Task: estimate the r2SCAN+rVV10 result for LiCaCl3 in Cmc21 (+1.12% shear strain between [001] and [010]).
Answer: calculated band gap 6.0 eV

Task: estimate the DFT (PBEsol) result for V2MoNi in P4/mmm, tetragonal.
Answer: lowest optical phonon at the zone centre (negative if imaginary) 90.51 cm⁻¹

Task: estimate the rSCAN result for InB3As4 in Cm, monoclinic (remark: doubtful: it includes the strain energy of another functional's geometry).
Answer: energy of formation 0.3 eV/atom

Task: estimate the DFT (PBEsol) result for BaFeS2O8 in P-3m1, trigonal (+0.75% strain applied along the [0001] axis).
Answer: volume 14 Å³/atom

Task: estimate the r2SCAN meta-GGA result for La3Si2C2 in I4/mmm, tetragonal.
Answer: lowest optical phonon at the zone centre (negative if imaginary) 23.14 cm⁻¹

Q: What does PET-OMAD-S (machine-learned potential) give for ordered Sn0.5Ge0.1875Si0.3125 in Pm, monoclinic (remark: without LO-TO splitting)?
A: The top optical phonon is 402 cm-1.

Task: estimate the r2SCAN meta-GGA result for PbCd4Te5 in R3m, rhombohedral.
Answer: density 5.737 g/cm³, mean distance to the nearest neighbour 2.867 Å, lattice constant a 4.655 Å, lattice constant c 59.92 Å and mean distance from the Te site to its first shell of neighbours 2.884 Å

Q: What does DFT (PBEsol) give for BaCaAsH in P63mc, hexagonal?
A: The hole mass (harmonic mean over directions) is 1.405 m_e, the shear modulus (Hill average) is 15.90 GPa, the Young's modulus (Hill average) is 41.11 GPa, the elastic constant C11 is 62.32 GPa and the elastic constant C12 is 27.32 GPa.

Q: What does r2SCAN meta-GGA give for Ti5Si in Cmmm, orthorhombic (P = 5 GPa)?
A: The density of states within about 0.2 eV of the Fermi level is 0.989 states/eV per atom.

Q: What does HSE06 hybrid DFT give for Sr3SnS in Pm-3m, cubic?
A: The calculated band gap is 0.4 eV.

Q: What does BEEF-vdW give for Ba2PtCu in P21/m?
A: The calculated band gap is 0.0 eV.

Task: estimate the DFT (PBEsol) result for Y2PdAg in Fm-3m, cubic.
Answer: elastic constant C44 33.20 GPa, Poisson's ratio (Hill average) 0.346, longitudinal speed of sound in a polycrystal 4.127 km/s, transverse speed of sound in a polycrystal 2.004 km/s and elastic Debye temperature 239.9 K

Q: What does TASK give for BaSnV2O8 in P-3m1, trigonal (cell parameters taken from BaTiV2O8)?
A: The calculated smallest direct gap is 4.220 eV.

Q: What does HSE06 hybrid DFT give for Sr3LaRuZnO8 in Amm2, orthorhombic (biaxial ε_∥ = -0.8%, (100) plane)?
A: The largest spin moment on one atom is 2.112 μB.

Task: estimate the r2SCAN meta-GGA result for Y4C3 in I-43d, cubic (P = 4.5 GPa).
Answer: volume 17 Å³/atom

Task: estimate the r2SCAN meta-GGA result for TbMnSb2 in P4/nmm, tetragonal (biaxial ε_∥ = +2.4%, (001) plane).
Answer: net moment 1.5 μB/atom